DFT results

PBEsol run on ordered Ta0.25Nb0.75As (C2, no. 5) finished: aggregate shear-wave velocity VS = 3.279 km s⁻¹, Debye temperature derived from elastic moduli = 421.5 K
PBEsol run on HfTiCoNi (Amm2, no. 38) finished: aggregate shear-wave velocity VS = 1.790 km s⁻¹, Debye temperature derived from elastic moduli = 248.7 K
HSE06 run on ordered Ba0.25Sr0.75S (Cmmm, no. 65) finished: aggregate shear-wave velocity VS = 2.881 km s⁻¹, Debye temperature derived from elastic moduli = 310.1 K
PBEsol run on Sn4S7O (P1, no. 1) finished: aggregate shear-wave velocity VS = 1.515 km s⁻¹, Debye temperature derived from elastic moduli = 168.0 K
r2SCAN run on AlBN2 (Pmn21, no. 31) finished: aggregate shear-wave velocity VS = 7.165 km s⁻¹, Debye temperature derived from elastic moduli = 1180 K
r2SCAN run on CsSnH (Ama2) finished: aggregate shear-wave velocity VS = 1.190 km s⁻¹, Debye temperature derived from elastic moduli = 121.7 K
LDA run on NaHSe (P21/m, no. 11) finished: aggregate shear-wave velocity VS = 1.766 km s⁻¹, Debye temperature derived from elastic moduli = 226.4 K
PBEsol run on VWN2 (P-62m, no. 189) finished: aggregate shear-wave velocity VS = 4.620 km s⁻¹, Debye temperature derived from elastic moduli = 725.8 K